DFT results

GGA-PBEsol predicts that tetragonal ordered Sr0.5Ca0.5La2CSn in I4/mmm has a heat of formation of -0.43 eV/atom.
optB86b-vdW gives orthorhombic CsInBr3 in Imm2 (remark: doubtful: it includes the strain energy of another functional's geometry) a heat of formation of -1.45 eV/atom.
HSE06 predicts that monoclinic In2B3As4Sb in Cm has a heat of formation of 0.10 eV/atom.
r²SCAN gives tetragonal AuAg2In in P4/mmm a heat of formation of -0.12 eV/atom.
r²SCAN predicts that W3Co in Pm-3n has a heat of formation of 0.19 eV/atom.
MACE-MPA-0 (machine-learned potential) gives tetragonal ordered Sr2LaAl0.5In0.5O in I4/mmm a heat of formation of -1.31 eV/atom.
PET-OMAD-S (machine-learned potential) gives orthorhombic AgBiSnS4 in Imma a heat of formation of -0.34 eV/atom.
r²SCAN gives rhombohedral BaCaPdGa in R3m a heat of formation of -0.55 eV/atom.
LDA gives trigonal Ba3Zr2PbO9 in P-3m1 (remark: doubtful: it includes the strain energy of another functional's geometry) a heat of formation of -3.19 eV/atom.
rVV10 gives trigonal TaNb2S2Se4 in P3m1 a heat of formation of -0.88 eV/atom.
GGA-PBEsol gives orthorhombic MgCa3O4 in Cmmm a heat of formation of -2.93 eV/atom.
HSE06 predicts that tetragonal TiRh2Ge2 in I4/mmm has a heat of formation of -0.59 eV/atom.
GGA-PBEsol gives monoclinic Sr2CaSSe2 in C2/c a heat of formation of -2.10 eV/atom.
PET-OMAD-S (machine-learned potential) predicts that InGa4P2As3 in R3m has a heat of formation of -0.30 eV/atom.
RPA@r²SCAN gives tetragonal W2IrNi in P4/mmm a heat of formation of -0.03 eV/atom.
r²SCAN predicts that hexagonal SrPtSb in P-6m2 has a heat of formation of -1.09 eV/atom.